Compound  Space group  Case  Theory  Remark  Result
Y₃Sc₄InN₈  P-4m2, no. 115  neutral Sc vacancy (VSc) (site 1 of 3), periodic cell with 32 atoms  TASK  -  net spin moment of the cell 2.907 μB; largest spin moment on one atom 0.302 μB
LiAgCl₂  I-42d, no. 122  neutral Cl vacancy (VCl), periodic cell with 32 atoms  r²SCAN  -  net spin moment of the cell 1 μB; largest spin moment on one atom 0.134 μB
ZrMn₆AlSn₅  P-6m2, no. 187  neutral Al-on-Sn antisite defect (AlSn) (site 3 of 4), periodic cell with 39 atoms  SOGGA  doubtful  net spin moment of the cell 36.64 μB
Cs2TeO2F4  C2/m  neutral F vacancy, 36-atom cell  r2SCAN+rVV10  -  net spin moment of the cell 1 μB; largest spin moment on one atom 0.306 μB
KLaGeS4  P21  neutral La vacancy, 28-atom cell  r²SCAN  -  net spin moment of the cell 1 μB; largest spin moment on one atom 0.110 μB
monazite-type CaSeO4  P21/c  F substituting for O (site 4 of 4), 1 in 16  AM05  -  net spin moment of the cell 1 μB; largest spin moment on one atom 0.228 μB
BiCoO3  Pnma  neutral O vacancy (2-fold site), 40-atom cell  PBEsol  doubtful  net spin moment of the cell 5.543 μB
2H-molybdenum(IV) telluride  -  Sn atom occupying a Mo lattice site (SnMo), substitution level 1/8  LDA  doubtful  net spin moment of the cell 0.245 μB; largest spin moment on one atom 0.069 μB
KO2Cl  Cmcm  Se substituting for Cl, 1 in 8  OFR2  -  net spin moment of the cell 1 μB; largest spin moment on one atom 0.294 μB
In3Ga3P4As2  Pmm2  neutral As vacancy (next to 2 Ga and 2 In), 24-atom cell  N12  doubtful  net spin moment of the cell 0.468 μB; largest spin moment on one atom 0.047 μB
cadmium(II) selenide (CdSe)  Pmmn, no. 59  P atom occupying a Se lattice site (PSe) (site 1 of 2), substitution level 1/12  r2SCAN+rVV10  doubtful  net spin moment of the cell 0.337 μB; largest spin moment on one atom 0.087 μB
PdTl₂F₆  Fm-3m, no. 225  Ge atom occupying a Tl lattice site (GeTl), substitution level 1/8  LDA  -  net spin moment of the cell 0.949 μB; largest spin moment on one atom 0.189 μB
AuGaSe2  P42/m  As substituting for Se, 1 in 16  r2SCAN+D4  doubtful: it relaxed to a cell whose proportions differ from the given one's by over 8%  net spin moment of the cell 1 μB; largest spin moment on one atom 0.302 μB
shandite-type Co₃Sn₂Se₂  -  neutral Co-on-Se antisite defect (CoSe), periodic cell with 28 atoms  r²SCAN  doubtful  net spin moment of the cell 17.02 μB
K₃H₂F  I4/mmm, no. 139  neutral H vacancy (VH), periodic cell with 30 atoms  PBEsol  -  net spin moment of the cell 1 μB; largest spin moment on one atom 0.021 μB
Ti₄AlN₃  P6₃/mmc, no. 194  Ca atom occupying a Ti lattice site (CaTi) (3-fold site), 12.5% Ca doping  SCAN  doubtful: the moment doesn't fit the electron count, so bands are partly filled on this k-mesh  net spin moment of the cell 0.765 μB; largest spin moment on one atom 0.273 μB